Calculated properties

With HSE06, we obtain for trigonal CaPbSO6 in P312 a volume of 12.3 Å³/atom.
Calculations on monoclinic Rb2AuCuSe2 in C2/m (lattice parameters set to Cs2AuCuSe2 values) with HSE06 yield a calculated smallest direct gap of 2.368 eV.